Within LAK on r2SCAN geometries, a Ga atom (bonded to 4 O; 3.65 Å from the defect) at an O vacancy (charge 0; the missing O was bonded to 2 In and 1 Zn; nearest metals In at 1.7 Å, In at 2.0 Å, Zn at 2.6 Å, Ga at 3.4 Å and Ga at 3.7 Å) in InGaZnO4 in the amorphous phase (remark: such values missed their lab check; a learned potential made the glass) is found to have a ⁷¹Ga C_Q of 20.7 MHz.